DFT results

* Al vacancy on Au-terminated fluorite AuAl2(100), bulk-truncated surface, most stable termination: DFT (PBEsol) (remark: the same calculation in r2SCAN missed its lab check on pure metals' adatoms; its lowest form is 2 × Al vacancy plus Al adatom; a lower form of the defect may exist; this ideal face wouldn't be stable in equilibrium) E<sub>m</sub> 0.63 eV, sum of formation and migration energies for diffusion, stoichiometric composition at 300 °C 1.00 eV, migration barrier counted from the lowest metastable state on its path 0.45 eV, saddle-point energy relative to the unreconstructed defect 0.50 eV
* anatase (titanium dioxide), interstitial Mn (Mn<sub>i</sub>) diffusion, path: the lowest for long-range travel, charge +3: HSE06 hybrid DFT (remark: not checked against measurements) diffusion barrier 1.00 eV, pressure derivative of the migration barrier, dE_m/dP 1.5 Å³
* diffusion of the pair of substitutional Fe and a vacancy on Ti sites along the Σ5 (310)[001] symmetric tilt grain boundary in rock-salt TiN: DFT (PBEsol) (remark: not checked against measurements) migration barrier along [001] 3.24 eV, migration barrier along [1-30] 3.15 eV, migration barrier along the easiest direction, referenced to bulk 0.00 eV, migration barrier in the easiest direction minus the bulk's, plus the segregation energy -1.33 eV
* Ti2CN in I41/amd, Al migration by the vacancy mechanism, an ordered alloy, on Ti's site, paired with a vacancy of Ti: RPBE on r2SCAN geometries (remark: not checked against measurements; activation energies built on it missed their lab check) 3D migration barrier 3.92 eV, highest saddle-point energy for solute jumps, relative to the most stable solute–vacancy pair 2.33 eV
* Os in P63/mmc, Co migration by the vacancy mechanism, on Os's site, paired with a vacancy of Os: optB86b-vdW on r2SCAN geometries (remark: not checked against measurements) activation energy for migration within the (001) plane 2.72 eV, upper bound on the migration barrier for three-dimensional diffusion 2.82 eV, highest saddle-point energy for solute jumps, relative to the most stable solute–vacancy pair 2.05 eV, impurity–vacancy binding energy (positive if attractive) 0.14 eV
* monoclinic HfO2 in P21/c, Ca migration by the interstitial mechanism, path: the lowest for long-range travel within one plane, charge +2: r2SCAN meta-GGA (remark: not checked against measurements) diffusion barrier 2.34 eV
* gallium nitride, interstitial W (W<sub>i</sub>) diffusion, path: the lowest for long-range travel within one plane, charge +3: DD-r2SCAN (remark: not checked against measurements) diffusion barrier 1.43 eV, pressure derivative of the migration barrier, dE_m/dP 1.4 Å³
* Si vacancy in the terminating Si layer of R-3m CaSi<sub>2</sub>(0001), bulk-truncated surface, most stable termination: RPBE (remark: the same calculation in r2SCAN missed its lab check on pure metals' adatoms; this ideal face wouldn't be stable in equilibrium) E<sub>m</sub> 0.33 eV, sum of formation and migration energies for diffusion, stoichiometric composition at 300 °C 1.40 eV